Simulation summary

Q: What does rev-vdW-DF2 give for the dissociation of adsorbed NH3 into adsorbed NH2 and H on NH-precovered Mo(110) (7.1 NH per nm²) (A = 1.12 nm²) (remark: this method missed its lab check on clean surfaces' barriers; the layer has a lower arrangement that the search missed; counts from the reactant's rearranged layer; the search may have missed a lower arrangement of the layer)?
A: The reverse activation barrier from the separately adsorbed products is 1.48 eV and the energy of the transition state less that on the clean surface, both relative to the gas is 0.26 eV.